crystal	system	functional	remark	log10 of the unblocked reaction probability per gas-surface encounter at 300 °C (no blocking by the layer)
CH3CH(CH3)OH(ads) → CH3CH(CH3)O(ads) + H(ads) on Mo(110) at a Br precoverage of 5.3 nm⁻²	1.12 nm² surface supercell	harmonic transition-state theory on RPBE//rev-vdW-DF2	any barrier to entering the layer is left out; may be too fast, as any rise to the separated fragments isn't counted	-10.2